Calculated properties

formula & space group & case & method & remark & result \\
\hline
hexagonal Mg$_3$Ir$_2$RhSn$_3$ & P$\bar{6}$2m & neutral $\mathrm{V_{Sn}}$, calculated in a cell of 27 atoms & optPBE-vdW & - & average DOS within approximately ±0.4 eV of the Fermi level 0.516 states/eV per atom \\
trigonal Ti$_6$CN & P$\bar{3}$1c & neutral $\mathrm{V_{C}}$, calculated in a cell of 48 atoms & HSE06 hybrid DFT & doubtful: the average over energy may be far from the value at the Fermi level itself, and can even change the other way & average DOS within approximately ±0.4 eV of the Fermi level 0.519 states/eV per atom \\
trigonal YNiSn & P31m & neutral $\mathrm{V_{Ni}}$ (next to 6 Sn and 3 Y), calculated in a cell of 27 atoms & DFT-LDA & - & average DOS within approximately ±0.4 eV of the Fermi level 0.542 states/eV per atom \\
monoclinic Zn$_2$SnPbAs$_2$Sb$_2$ & C2 & - & r²SCAN+D3(BJ) & - & average DOS within approximately ±0.4 eV of the Fermi level 0.103 states/eV per atom \\
orthorhombic Fe$_6$CoPt & Pmmm & - & WC & - & average DOS within approximately ±0.4 eV of the Fermi level 0.779 states/eV per atom; spin polarisation in the vicinity of the Fermi level -40.67 %; largest atomic spin magnetic moment 2.781 μB \\
orthorhombic HfTiVSi$_2$Ge & Pmmn & - & optB86b-vdW & - & average DOS within approximately ±0.4 eV of the Fermi level 0.694 states/eV per atom \\
Mg3Ga & P-6m2 & neutral H interstitial, 48-atom cell & MS0 & doubtful & average DOS within approximately ±0.4 eV of the Fermi level 0.398 states/eV per atom \\
tetragonal ZnGa$_5$O$_8$ & I$\bar{4}$m2 & - & HSE06 hybrid DFT & - & average DOS within approximately ±0.4 eV of the Fermi level 0.071 states/eV per atom \\
Ta5Si3N & P63/mcm & V substituting for Ta (17-fold site), 10% V & SCAN+rVV10 & - & average DOS within approximately ±0.4 eV of the Fermi level 0.393 states/eV per atom \\
triclinic Hf$_5$Ti$_2$C$_7$ & P$\bar{1}$ & $\mathrm{Na_{Hf}}$ (site 3 of 3), 1 of 10 replaced & HISS & - & average DOS within approximately ±0.4 eV of the Fermi level 0.212 states/eV per atom \\
orthorhombic Pd$_3$Sb$_2$ & Ibam & - & MGGAC & - & average DOS within approximately ±0.4 eV of the Fermi level 0.377 states/eV per atom \\
ZrSi2-type hafnium disilicide & - & $\mathrm{Pb_{Si}}$ (next to 4 Hf and 4 Si), dopant: Pb, 25% & DFT (PBEsol) & - & average DOS within approximately ±0.4 eV of the Fermi level 0.303 states/eV per atom \\
YRu4Sn6 & I-42m & - & DFT-LDA & - & average DOS within approximately ±0.4 eV of the Fermi level 0.588 states/eV per atom \\
rock-salt tantalum(IV) carbide & Fm$\bar{3}$m & $\mathrm{Cu_{Ta}}$, 1 of 16 replaced & DFT (PBEsol) & - & average DOS within approximately ±0.4 eV of the Fermi level 0.333 states/eV per atom \\
cubic Fe$_3$Ge & Pm$\bar{3}$m & $\mathrm{Ir_{Fe}}$, 1 of 24 replaced & r²SCAN+rVV10 & - & average DOS within approximately ±0.4 eV of the Fermi level 0.523 states/eV per atom; spin polarisation in the vicinity of the Fermi level -6.81 %; largest atomic spin magnetic moment 2.813 μB \\
cubic Ba$_4$Fe$_3$PbO$_{12}$ & Im$\bar{3}$m & $\mathrm{La_{Ba}}$, 1 of 8 replaced & r2SCAN meta-GGA & - & average DOS within approximately ±0.4 eV of the Fermi level 0.111 states/eV per atom; net spin magnetization integrated over the cell 24.97 μB; largest atomic spin magnetic moment 3.458 μB \\
gamma2-Mn5Al8 & R3m & Cu substituting for Mn (next to 7 Al and 5 Mn), 1 in 10 & HSE06 hybrid DFT & - & average DOS within approximately ±0.4 eV of the Fermi level 0.379 states/eV per atom; spin polarisation in the vicinity of the Fermi level -22.36 %; net spin magnetization integrated over the cell 32.9 μB; largest atomic spin magnetic moment 4.066 μB \\
hexagonal Hf$_2$NbB$_6$ & P6/mmm & - & rSCAN & - & average DOS within approximately ±0.4 eV of the Fermi level 0.207 states/eV per atom \\
orthorhombic TaRuB & Pmma & - & HSE06 hybrid DFT & - & average DOS within approximately ±0.4 eV of the Fermi level 0.395 states/eV per atom \\
rhombohedral CaMgSc$_2$Zn$_4$ & R$\bar{3}$m & neutral $\mathrm{Sc_{Zn}}$ (next to 3 Ca, 1 Mg, 4 Sc and 6 Zn), calculated in a cell of 32 atoms & HSE06 hybrid DFT & - & average DOS within approximately ±0.4 eV of the Fermi level 0.471 states/eV per atom \\
tetragonal USn$_3$ & P4/mmm & - & DFT-LDA & - & average DOS within approximately ±0.4 eV of the Fermi level 1.699 states/eV per atom; largest atomic spin magnetic moment 1.606 μB \\
trigonal ZrPtSe$_2$Te$_2$ & P3m1 & neutral $\mathrm{V_{Se}}$ (site 3 of 4), calculated in a cell of 36 atoms & r²SCAN+rVV10 & - & average DOS within approximately ±0.4 eV of the Fermi level 0.398 states/eV per atom \\
tetragonal PdPtCo$_2$Ge$_2$ & P4mm & $\mathrm{Al_{Ge}}$ (next to 4 Co, 1 Pd and 4 Pt), 1 of 8 replaced & HSE06 hybrid DFT & - & average DOS within approximately ±0.4 eV of the Fermi level 0.233 states/eV per atom; spin polarisation in the vicinity of the Fermi level -4.12 %; net spin magnetization integrated over the cell 9.717 μB; largest atomic spin magnetic moment 1.506 μB \\
Ti4MoSi3 & Cmmm & - & HSE06 hybrid DFT & - & average DOS within approximately ±0.4 eV of the Fermi level 0.554 states/eV per atom \\